DFT results

HSE06 gives LaY3Ni4O10 (No. 6) a ΘD (elastic) of 470.9 K.
r2SCAN gives YSc3O6 (No. 31) a ΘD (elastic) of 514.8 K.
r2SCAN gives Ba2CaLaTe4 (No. 10) a ΘD (elastic) of 201.3 K.
PBEsol predicts that Ca2PdH4 (No. 139) has a ΘD (elastic) of 427.1 K.
r2SCAN predicts that Li2In4Bi2SeS3 (C2) has a ΘD (elastic) of 189.5 K.
PBEsol predicts that La2AsSe (P4/mmm) has a ΘD (elastic) of 278.2 K.
PBEsol predicts that NbMnFeAl (F-43m) has a ΘD (elastic) of 552.3 K.
PBEsol predicts that ordered Mg0.5Cd0.25Hg0.25Se (No. 156) has a ΘD (elastic) of 185.6 K.
r2SCAN gives LaYSc2Zn2In2 (No. 115) a ΘD (elastic) of 259.9 K.
PBEsol predicts that Ru2CoNiGe4 (No. 8) has a ΘD (elastic) of 387.8 K.
PBEsol predicts that Pd5Sn (C2/m) has a ΘD (elastic) of 275.8 K.
MACE-MPA-0 (machine-learned potential) gives Ti8Pb3SiN4 (R-3m) a ΘD (elastic) of 398.5 K.